DFT results

- La4NiAg3 (P4/mmm): r²SCAN partial DOS of La 5d states at EF per eV and La atom 1.16, partial DOS of La 4f states at EF per eV and La atom 0.13, partial DOS of Ni 3d states at EF per eV and Ni atom 0.55, partial DOS of Ag 4d states at EF per eV and Ag atom 0.076